{"formula": "Rb2KTcO4", "sg": "#82", "case": "(100)-oriented surface, d_slab = 6.3 Å", "xc": "PBEsol", "calculated electronic band gap [eV]": 0.50}
{"formula": "BeCdHgTe3", "sg": "#8", "xc": "PET-MAD-S 1.6 (machine-learned potential)", "G_VRH [GPa]": 18.96, "isotropic Young's modulus in the Voigt–Reuss–Hill (VRH) scheme [GPa]": 49.67, "Poisson's ratio (Hill)": 0.309, "longitudinal wave speed c_L in a polycrystal [km s⁻¹]": 3.276, "shear sound speed (polycrystalline) [km s⁻¹]": 1.721, "Debye temperature Θ_D from the average sound velocity [K]": 183.5}